1. orthorhombic SiBr3At (space group Pmn2_1): DD-r2SCANH calculated minimum direct energy gap 5.872 eV
2. scheelite-type SrWO4, [001]–[100] shear strain: +3%: HSE06 hybrid DFT calculated minimum direct energy gap 5.949 eV
3. monoclinic Ca6STeSe4 (space group C2/m): HSE06 hybrid DFT calculated minimum direct energy gap 3.483 eV
4. tetragonal CS2 (space group P4_2/mnm), (001) in-plane biaxial strain of +0.75%: rVV10 calculated minimum direct energy gap 2.697 eV
5. trigonal MgAl2SnO6 (space group P-3m1): SCAN0 calculated minimum direct energy gap 2.680 eV, median optical transition energy 13.54 eV
6. monoclinic Pb2ZnO2Cl2 (space group C2/m): DD-RSH-CAM calculated minimum direct energy gap 4.292 eV
7. tetragonal RbCuC2 (space group P4_2/mmc): HSE06 hybrid DFT calculated minimum direct energy gap 3.280 eV
8. monoclinic In2Al4PSb5 (space group Cm), (001) in-plane biaxial strain of -1.2%: HSE06 hybrid DFT calculated minimum direct energy gap 1.060 eV, E_strain 2.934 meV atom⁻¹, direction-averaged in-plane stress σip (positive for tension) -1.519 GPa